ZrTi₄N₅ in Immm, No. 71, at 6 gigapascals by PBE -> density of states within about 0.2 eV of the Fermi energy 0.389 states/eV per atom